Calculated properties

DD-PBE0 on HSE06 geometries run on monoclinic hafnia, tungsten interstitial (W_i), charge -1, spin 1/2, about C1 symmetry, nucleus: Hf with 7 O at 2.07 to 2.24 Å, 2.88 Å from the atom with the most spin finished: Voronoi spin population of the atom = 0.019 electrons
PBEsol on HSE06 geometries run on 4H-silicon carbide in P6_3mc, hexagonal, titanium substituting for silicon (Ti_Si), 4H polytype, charge -1, spin 1/2, on the quasi-cubic site of Si, about C1 symmetry, nucleus: Si with 4 C at 1.83 to 1.90 Å, 3.13 Å from the atom with the most spin (remark: not fully relaxed; sensitive to the k-mesh) finished: Voronoi spin population of the atom = 0.008 electrons
PBEsol on HSE06 geometries run on zincblende SiGe, boron interstitial (B_i), an ordered alloy, charge 0, spin 1/2, about Cs symmetry, nucleus: Si with 1 B at 1.96 Å and 3 Ge at 2.38 to 2.47 Å, 2.92 Å from the atom with the most spin (remark: this charge is never the stable one) finished: Voronoi spin population of the atom = 0.019 electrons
DD-PBE0 on HSE06 geometries run on InGaZnO4 in P2/m, Tc on Ga's site, Ga and Zn ordered in rows, charge +2, spin 1, about Cs symmetry, nucleus: In with 6 O at 2.13 to 2.26 Å, 3.67 Å from the atom with the most spin, mean of 2 alike finished: Voronoi spin population of the atom = 0.004 electrons
r2SCAN on HSE06 geometries run on β-Si3N4 in P63/m, Si on N's site next to interstitial O, charge 0, spin 1/2, on the N site with 3 Si at a mean 1.74 Å, about C1 symmetry, nucleus: Si with 4 N at 1.71 to 1.74 Å, 3.44 Å from the atom with the most spin (remark: this charge is never the stable one) finished: Voronoi spin population of the atom = 0.002 electrons
PBEsol on HSE06 geometries run on alpha-quartz silicon dioxide, oxygen-oxygen pair (O_i–O_i), charge +1, spin 1/2, about C2 symmetry, nucleus: Si with 4 O at 1.59 to 1.64 Å, 2.83 Å from the atom with the most spin, mean of 2 alike finished: Voronoi spin population of the atom = 0.000 electrons
PBEsol on HSE06 geometries run on cassiterite (stannic oxide), vacancy-hydrogen pair (V_Sn–H_i), charge -2, spin 1/2, about C1 symmetry, nucleus: Sn with 6 O at 2.05 to 2.08 Å, 4.0 Å from the atom with the most spin finished: Voronoi spin population of the atom = -0.001 electrons
HSE06 run on silicon, boron-chromium pair (B_Si–Cr_i), charge 0, spin 5/2, about C3v symmetry, nucleus: Si with 1 B at 2.16 Å, 3 Si at 2.37 to 2.46 Å and 1 Cr at 2.59 Å, 2.59 Å from the atom with the most spin, mean of 3 alike finished: Voronoi spin population of the atom = 0.062 electrons, integrated s spin density inside the atomic PAW sphere = -0.003 electrons, integrated p spin density inside the atomic PAW sphere = 0.008 electrons, N_d↑ − N_d↓ in the atom's PAW sphere = 0.006 electrons
r2SCAN on HSE06 geometries run on orthorhombic disilicon dinitride oxide in Cmc2_1, orthorhombic, iron substituting for silicon (Fe_Si), charge +1, spin 3/2, about C1 symmetry, nucleus: N with 2 Si at 1.74 to 1.76 Å and 1 Fe at 1.80 Å, 1.8 Å from the atom with the most spin (remark: the ground state is unsure) finished: Voronoi spin population of the atom = 0.111 electrons
DD-PBE0 on HSE06 geometries run on gallium(III) arsenide, gallium-on-arsenic antisite defect (Ga_As), charge +1, spin 3/2, about Td symmetry, nucleus: Ga with 3 As at 2.44 Å and 1 Ga at 2.56 Å, 2.56 Å from the atom with the most spin, mean of 4 alike (remark: the ground state is unsure) finished: Voronoi spin population of the atom = 0.189 electrons
PBEsol on HSE06 geometries run on monoclinic ZrO2 in P21/c, Cl on O's site next to a vacancy of O, charge -2, spin 1/2, on the O site with 4 Zr at a mean 2.21 Å and the O site with 3 Zr at a mean 2.09 Å, about C1 symmetry, nucleus: Zr with 7 O at 2.06 to 2.25 Å, 3.44 Å from the atom with the most spin finished: Voronoi spin population of the atom = 0.016 electrons
r2SCAN on HSE06 geometries run on C in Fd-3m, Cu on C's site, charge -2, spin 1/2, about Cs symmetry, nucleus: C with 4 C at 1.49 to 1.56 Å, 2.6 Å from the atom with the most spin, mean of 3 alike finished: Voronoi spin population of the atom = -0.003 electrons